DFT results

With DFT (r2SCAN), we obtain for Ag2LiZn (Fm-3m, #225) (spin-orbit: if heavy) a r2SCAN resistivity of a square wire of width 8 nm at room temperature, including any spin-orbit correction of 15.6 uOhm cm.

With DFT (r2SCAN), we obtain for ClCsK (R3m, #160) (spin-orbit: if heavy) a r2SCAN resistivity of a square wire of width 8 nm at room temperature, including any spin-orbit correction of 37.5 uOhm cm.

Calculations on B3BeZr2 (P6/mmm, #191) (spin-orbit: if heavy) with DFT (r2SCAN) yield a r2SCAN resistivity of a square wire of width 8 nm at room temperature, including any spin-orbit correction of 24.9 uOhm cm.

Calculations on Al3BeNi (Cmcm, #63) (spin-orbit: if heavy) with DFT (r2SCAN) yield a r2SCAN resistivity of a square wire of width 8 nm at room temperature, including any spin-orbit correction of 20.2 uOhm cm.

Calculations on B6ScTi2 (P6/mmm, #191) (spin-orbit: if heavy) with DFT (r2SCAN) yield a r2SCAN resistivity of a square wire of width 8 nm at room temperature, including any spin-orbit correction of 22.6 uOhm cm.

Calculations on LiN6Ti5 (C2/m, #12) (spin-orbit: if heavy) with DFT (r2SCAN) yield a r2SCAN resistivity of a square wire of width 8 nm at room temperature, including any spin-orbit correction of 33.6 uOhm cm.

With DFT (r2SCAN), we obtain for As3In4Se (I-42m, #121) a r2SCAN resistivity of a square wire of width 8 nm at room temperature, including any spin-orbit correction of 65.9 uOhm cm, an electron mean free time in the Drude model at room temperature of 11.3 fs, a r2SCAN Ziman electron-phonon resistivity at 77 K, SOC-corrected where applicable of 7.07 uOhm cm, a plasma energy ħω_p (r2SCAN) of 3.51 eV, a temperature coefficient of the phonon-limited resistivity at room temperature (r2SCAN, with any spin-orbit correction) of 0.348 % per K and a resistivity anisotropy ρ_max/ρ_min (r2SCAN, with any spin-orbit correction) of 1.13.

With DFT (r2SCAN), we obtain for nickeline (nickel arsenide) (spin-orbit: if heavy) a r2SCAN resistivity of a square wire of width 8 nm at room temperature, including any spin-orbit correction of 25.9 uOhm cm.